Simulation summary

compound  symmetry  method  mean atomic volume [Å^3/atom]
CaMgAu2 intermetallic  No. 123  LDA  19.2